Computed values

According to DFT (r2SCAN), Au7Ag3Sn2Bi3 (space group P3m1) has a near-Fermi-level density of states (DOS, window half-width ≈ 0.4 eV) of 0.338 states/eV per atom.
At the LAK level, Ti2CN (space group Cmmm) shows a near-Fermi-level density of states (DOS, window half-width ≈ 0.4 eV) of 0.290 states/eV per atom.
According to PBE+D3(BJ), NbMo3S7Se (space group P3m1) (+1% biaxial strain in the (0001) plane) (remark: doubtful) has a near-Fermi-level density of states (DOS, window half-width ≈ 0.4 eV) of 0.191 states/eV per atom.
According to DFT (r2SCAN), GeSi5C5Sn (space group Cm) (remark: doubtful) has a near-Fermi-level density of states (DOS, window half-width ≈ 0.4 eV) of 0.077 states/eV per atom.